Within HSE06 on r2SCAN geometries, substitutional Ge_(1−x)Ga_x (Fd-3m, x = 3.12%, [Ga] = 1.4×10²¹ cm⁻³) (periodic arrangement of neutral dopant atoms, undoped bulk r2SCAN cell dimensions, without spin-orbit coupling, E_CBM evaluated at L) (remark: this method missed its lab check) is found to have an optical gap widening in a charged cell of the undoped host with as many holes and a uniform negative background of 0.869 eV, an optical effective mass for the same hole doping modelled by a uniform neutralising background instead of dopants of 0.317 m₀ and an unscreened free-carrier plasma energy of the dopant-free host under p-type jellium doping to the same carrier concentration of 2.44 eV.
The reaction Si-H* + SiMe3(NMe2) → Si-SiMe3* + HNMe2 (ligand exchange on a hydrogen-ended surface) on Si0.5Ge0.5(100)-(2×1), with one H on each dimer atom (1.22 nm² cell) was studied in ωB97M-V//r2SCAN+rVV10 with a CCSD(T) cluster correction (remark: not checked against measurements; one random arrangement of the alloy), where its activation energy from the adsorbed state equals 1.23 eV, its energy of the transition state above the separated reactants equals 0.72 eV, its reverse reaction barrier relative to the adsorbed product state equals 1.02 eV and its max(Ej − Ei) over all states i and later states j of the reaction path, including the desorbed state equals 1.23 eV.
AlH3(ads) → AlH2(ads) + H(ads) on IrAl(110) with mixed Al/Ir termination was studied in harmonic transition-state theory on RPBE//rev-vdW-DF2, where its log10 of the reaction probability per gas-surface collision at 300 °C equals 0.0.
the reaction Rh(MeCp)(chd)* → Rh(MeCp)* + chd* on Rh(111) (chd: 1,3-cyclohexadiene) was studied in harmonic transition-state theory on optB88-vdW//rev-vdW-DF2 (remark: the same calculation in rev-vdW-DF2 missed its lab check on barriers; the saddle is mainly another motion than the bond's breaking), where its log10 k_fwd (s⁻¹) at 200 °C equals 3.7, its log10 k_fwd (s⁻¹) at 300 °C equals 5.3, its log10 k_fwd (s⁻¹) at 400 °C equals 6.4, its common logarithm of the rate constant of the back reaction in s⁻¹ per site, at 300 °C and unit coverages equals -13.1 and its log10 of the reaction probability per gas-surface collision at 300 °C equals -0.3.
Si(100)-(2×1), with one Cl on each dimer atom, after replacing 6.8 Cl per nm² by F (1.18 nm² cell) was studied in r2SCAN+rVV10, where its number of broken back bonds per cell equals 0.0.
Within DFT (r2SCAN), Ag at the Σ13 (431)[-111] STGB in fcc Cu (one Cu atom replaced by solute per 0.98 nm² of GB, 1.6 Å from the boundary plane) (remark: this method missed its lab check) is found to have a segregation energy relative to a substitutional site in bulk Cu (negative = favorable segregation) of -0.46 eV.
Within DFT (r2SCAN), cubic SiC (3C, F-43m) with 3.7% of the silicon atoms replaced by arsenic (1.8×10²¹ cm⁻³) (non-SOC calculation, ordered array of neutral impurities, host at its undoped r2SCAN lattice constants) (remark: the same calculation in HSE06 missed its lab check) is found to have a calculated change in Eg on adding as many electrons to the undoped host in jellium of -0.016 eV, a m*e,opt of the undoped host at matched carrier density with jellium compensation of 0.380 m₀ and a bare plasma energy of the jellium-doped host at the same electron density of 2.55 eV.
Sn(NMe2)4 adsorbed on α-cristobalite SiO2(101) with 4.9 Si-CH3 per nm² (coverage 0.61 × 10¹⁴ cm⁻², molecular state) was studied in rev-vdW-DF2//r2SCAN+rVV10 (remark: not checked against measurements; at best metastable, as a reacted form is lower in r2SCAN+rVV10), where its adsorption energy (negative if bound) equals -0.45 eV.
gaseous NbO(OH)2 (name: dihydroxooxoniobium) was studied in ωB97M-V//ωB97X-D3(BJ), where its energy of the relaxed cation relative to the cation at the neutral geometry equals -0.36 eV and its anion energy change on optimisation from the neutral molecule's geometry equals -0.15 eV.
Within RPBE on r2SCAN geometries, vacancy-mediated migration of copper in TaN [P-6m2] (substitutional on the N site, paired with V_N) (remark: not checked against measurements; may not be converged with the cell's size) is found to have a vacancy–solute binding energy, positive for attraction of 0.83 eV.
Within HSE06 on r2SCAN geometries, a Ga atom (bonded to 4 O; 3.97 Å from the defect) at an O vacancy (charge 0; the missing O was bonded to 1 Ga and 3 Zn; nearest metals Ga at 1.6 Å, Zn at 1.7 Å, Zn at 2.5 Å, Zn at 2.6 Å and Zn at 3.7 Å) in InGaZnO4 in a low-density amorphous state at 5.24 g/cm³ (remark: such values missed their lab check; a learned potential made the glass) is found to have a gallium-71 quadrupolar coupling C_Q of -12.6 MHz.
an unsupported (101) thin film of polar orthorhombic HfO2 (space group Pmn21) with a thickness of 6 metal-atom layers (indexed to lattice parameters 3.4, 5.1 and 3.8 Å, each 26 Å² cell with 1 additional F⁻ on the positive surface and an equal number of F on O sites of the negative surface) was studied in r2SCAN+rVV10 (remark: not checked against measurements; includes the effect of the field from its faces' net charge; it may have no barrier to the lower form; only metastable), where its excess normal force per unit width per face along the 5.09 Å cell edge (positive in tension) equals -2.72 N/m, its excess in-plane normal force per unit width per face perpendicular to the 5.09 Å cell edge (positive in tension) equals 4.35 N/m and its magnitude of the shear component of the excess stress per face along the 5.09 Å axis equals 2.49 N/m.
O vacancy with added N near the amorphous SiO2/amorphous InGaZnO4 interface (6.4 Å into the a-InGaZnO4 from interface 1) was studied in DFT (r2SCAN) (remark: one site in one model; a nearby site is lower; a lower state of another sort isn't counted; a lower structure may be missing; includes a wider rearrangement of the stack; an unsure charge correction; not checked against measurements), where its N binding energy with EF at the valence band edge of a-InGaZnO4 (free-atom reference, positive = bound) equals 5.78 eV and its binding energy Eb referenced to an isolated N atom, positive for a bound state, for the Fermi level at the middle of the amorphous InGaZnO4 band gap equals 4.27 eV.
Within r2SCAN on HSE06 geometries, a cobalt-for-zinc substitution in ZnO (charge 0, spin 3/2, about C3v symmetry, nucleus: O with 4 Zn at 1.97 to 1.98 Å, 4.98 Å from the atom with the most spin, mean of 9 alike) is found to have an electric quadrupole interaction constant eQV_zz/h of O-17 of 0.07 MHz and a Voronoi spin population of the atom of 0.002 electrons.
An ordered monolayer of the thiol C11H25NS (R-SH → RS* + ½ H2, R = 11-aminoundecyl) on unmodified ruthenium (0001) (5.29 molecules/nm², 1 per cell) was studied in rev-vdW-DF2 (remark: this kind of calculation missed its lab check; such tilts were far too large), where its tail tilt angle θ from the surface normal equals 1 degrees.
Within optB88-vdW//r2SCAN+rVV10, bis(ethylcyclopentadienyl)ruthenium adsorbed on a full inhibitor layer of butanal (bound by butanal + H* → C4H9O*; 3.0 per nm²) on hydroxylated monoclinic ZrO2 (-111) surface with a bridging OH density of 4.5 nm⁻² (1.33 nm² of surface per supercell) (remark: not checked against measurements) is found to have a molecular ΔE_ads (negative for binding) of -0.89 eV.